DFT (PBEsol) run on Ca3Au8Si3 in P-1, no. 2, Pd_Au (site 4 of 4), substitution level 1/16 finished: density of states within about 0.4 eV of the Fermi energy = 0.369 states/eV per atom
PET-MAD-S 1.6 (machine-learned potential) run on BaCdOPo in P63mc finished: volume per atom = 29.0 A^3/atom
DFT (PBEsol) run on Hf4Ti2Si3Ge in Amm2, no. 38 finished: density of states within about 0.4 eV of the Fermi energy = 0.780 states/eV per atom, modulus of rigidity (Hill average) = 102.8 GPa, VRH Young's modulus = 251.6 GPa, ω_max(Γ) of the simulation cell = 426.6 1/cm, enthalpy of mixing ΔH_mix from the P4/mbm end members Hf2TiSi2 and Hf2TiGe2 = 0.898 meV atom⁻¹, Voigt-Reuss-Hill Poisson ratio ν_VRH = 0.223
SevenNet-0 (machine-learned potential) run on SnGeSi4 in P3m1, no. 156 finished: formation energy from the elements = 0.08 eV/atom
mBEEF run on Ni7GeSb2P2 in I4/mmm, no. 139 finished: density of states within about 0.4 eV of the Fermi energy = 0.425 states/eV per atom
r2SCAN meta-GGA run on CaAuInGa in C2/m, no. 12, (100) face, thickness t = 15.6 Å (remark: doubtful: it includes the strain energy of another functional's geometry) finished: E_surf = 0.76 J/m²
OFR2 run on ScZr5Ru4 in P4/mmm, no. 123 finished: density of states within about 0.4 eV of the Fermi energy = 0.769 states/eV per atom
DFT-LDA run on Ca4GeTe5 in I4 finished: formation energy from the elements = -1.36 eV/atom
r2SCAN meta-GGA run on CaMgIn in P4/nmm, no. 129, (100) face, thickness t = 17.8 Å (remark: doubtful) finished: density of states within about 0.2 eV of the Fermi energy = 0.496 states/eV per atom
HSE06 hybrid DFT run on CoAs2O6 in P-31m, (11-20) surface, 4.8 Å film (remark: not the ground state) finished: maximum local spin moment = 2.664 μ_B
HSE06 hybrid DFT run on Cd2HgSe3 in R3, Mg substituting for Cd (site 2 of 2), 1 in 8 finished: substitution energy E_sub = -1.26 eV
HSE06 hybrid DFT run on Mn2CoZn in P4mm, (110) surface, 4.0 Å film (remark: doubtful) finished: work function = 4.20 eV
r2SCAN meta-GGA run on TiTa2Ge3Si3 in C2, (001) surface, 6.7 Å film finished: work function = 4.33 eV
HSE06 hybrid DFT run on Ni3Al in Pmmn, no. 59, (001) face, thickness t = 12.8 Å finished: work function = 4.79 eV
HISS run on B2O3-II, (010) face, thickness t = 9.2 Å finished: E_vac − E_VBM = 10.00 eV
HSE06 hybrid DFT run on RbAlSbH in R3m, no. 160, (11-20) face, thickness t = 17.5 Å finished: electron affinity = 2.15 eV
r2SCAN meta-GGA run on PbSn5Se2S4 in C2 finished: volume per atom = 26.2 A^3/atom
vdW-DF run on CoSn8 in P31m, no. 157, V_Sn× (next to 1 Co and 8 Sn), cell size N_atoms = 27 finished: density of states within about 0.4 eV of the Fermi energy = 0.572 states/eV per atom
DFT (PBEsol) run on NbTe2, two-dimensional (2D) nanosheet finished: calculated energy gap between occupied and unoccupied states = 0.000 eV
DFT-LDA run on YPtP in P-6m2, no. 187, (11-20) face, thickness t = 10.2 Å finished: work function = 4.36 eV
HSE06 hybrid DFT run on CaLa2O4 in Fd-3m, neutral La vacancy, 28-atom cell, from the pure elements (remark: doubtful: it includes the strain energy of another functional's geometry) finished: defect formation energy = 13.21 eV
DFT (PBEsol) run on Fe2CoNi3 in P-3m1, (11-20) surface, 7.4 Å film finished: work function = 4.40 eV
BLYP run on C14 Laves phase KNa2, Na_K×, cell size N_atoms = 36 finished: density of states within about 0.4 eV of the Fermi energy = 0.538 states/eV per atom
DFT (PBEsol) run on ZrCrGe in P-62m, no. 189, (10-10) face, thickness t = 11.7 Å finished: E_surf = 2.50 J/m²